First-principles data

According to r²SCAN, the (10-11) surface of Sc2AuZn16 (R3m) has a surface energy of 1.18 J/m2.